With r2SCAN, we obtain for MgNb2Se4 in C2/m a 4d orbital population per Nb atom (occupied states) of 4.1, a band center ε_4d − E_F of occupied Nb states of -2.61 eV, a 4p orbital population per Se atom (occupied states) of 4.6 and a band center ε_4p − E_F of occupied Se states of -3.50 eV.
With r2SCAN, we obtain for Hf₂In₂Ir₃ in R3̄m, No. 166 a 5p orbital population per In atom (occupied states) of 2.2 and a band center ε_5p − E_F of occupied In states of -3.66 eV.
With r2SCAN+rVV10, we obtain for VWSe2S2 in P-6m2 a 3d orbital population per V atom (occupied states) of 3.9, a V 3d-band center vs. VBM (occupied states) of -2.35 eV, a 5d orbital population per W atom (occupied states) of 4.9, a W 5d-band center vs. VBM (occupied states) of -3.88 eV, a 4p orbital population per Se atom (occupied states) of 4.3 and a Se 4p-band center vs. VBM (occupied states) of -3.25 eV.
Calculations on AlSn4S6 in Cc with r2SCAN+rVV10 yield a 3p orbital population per Al atom (occupied states) of 1.6, a 5s orbital population per Sn atom (occupied states) of 1.7, a band center ε_5s − E_F of occupied Sn states of -6.10 eV, a 5p orbital population per Sn atom (occupied states) of 1.7, a 3p orbital population per S atom (occupied states) of 4.6 and a band center ε_3p − E_F of occupied S states of -3.44 eV.
Calculations on AlAuY₄Zn₂ in R3̄m, No. 166 with r2SCAN yield a 4d orbital population per Y atom (occupied states) of 2.3, a band center ε_4d − E_F of occupied Y states of -2.06 eV, a 5d orbital population per Au atom (occupied states) of 9.5, a band center ε_5d − E_F of occupied Au states of -5.12 eV, a 3d orbital population per Zn atom (occupied states) of 9.9 and a band center ε_3d − E_F of occupied Zn states of -7.34 eV.
With r2SCAN, we obtain for CoGa₅U in P4/mmm, No. 123 a 6d orbital population per U atom (occupied states) of 3.2, a band center ε_6d − E_F of occupied U states of -3.33 eV, a 5f orbital population per U atom (occupied states) of 2.9, a band center ε_5f − E_F of occupied U states of -0.83 eV, a 3d orbital population per Co atom (occupied states) of 7.9 and a band center ε_3d − E_F of occupied Co states of -1.87 eV.
With r2SCAN, we obtain for GdO₂Rb in R3̄m, No. 166 a 2p orbital population per O atom (occupied states) of 5.0 and an O 2p-band center vs. VBM (occupied states) of -1.23 eV.
Calculations on Cl₃SU in Imma, No. 74 with r2SCAN+rVV10 yield a 6d orbital population per U atom (occupied states) of 2.5, a 5f orbital population per U atom (occupied states) of 2.8, a U 5f-band center vs. VBM (occupied states) of -0.97 eV, a 3p orbital population per S atom (occupied states) of 4.2, a S 3p-band center vs. VBM (occupied states) of -1.41 eV and a 3p orbital population per Cl atom (occupied states) of 5.2.
With r2SCAN, we obtain for GePd₂SiSr in I4mm, No. 107 a 4d orbital population per Pd atom (occupied states) of 9.3, a band center ε_4d − E_F of occupied Pd states of -3.61 eV, a 4s orbital population per Ge atom (occupied states) of 1.5, a band center ε_4s − E_F of occupied Ge states of -8.79 eV, a 4p orbital population per Ge atom (occupied states) of 3.1 and a band center ε_4p − E_F of occupied Ge states of -3.04 eV.
With r2SCAN+rVV10, we obtain for Rb₂Sn₂Te₃ in C2/c, No. 15 a 4p orbital population per Rb atom (occupied states) of 6.0, a Rb 4p-band center vs. VBM (occupied states) of -11.84 eV, a 5s orbital population per Sn atom (occupied states) of 1.8, a Sn 5s-band center vs. VBM (occupied states) of -6.23 eV, a 5p orbital population per Sn atom (occupied states) of 2.1 and a 5s orbital population per Te atom (occupied states) of 1.8.
Calculations on Ag₂AuSb in P4/mmm, No. 123 with r2SCAN yield a 5p orbital population per Sb atom (occupied states) of 3.7 and a band center ε_5p − E_F of occupied Sb states of -3.74 eV.
With r2SCAN+rVV10, we obtain for Hg₂SeTe in P4̄m2, No. 115 a 5d orbital population per Hg atom (occupied states) of 10, a band center ε_5d − E_F of occupied Hg states of -6.92 eV, a 5s orbital population per Te atom (occupied states) of 1.9, a band center ε_5s − E_F of occupied Te states of -11.29 eV, a 5p orbital population per Te atom (occupied states) of 4.8 and a band center ε_5p − E_F of occupied Te states of -2.40 eV.